DFT results

[BEEF-vdW] ZrBi [No. 198], neutral Bi-site vacancy, periodic cell with 32 atoms: density of states within about 0.4 eV of the Fermi energy = 0.660 states/eV per atom